* gamma-TiAl in P4/mmm, no. 123: WC lowest optical phonon at the zone centre (negative if imaginary) 267.8 cm⁻¹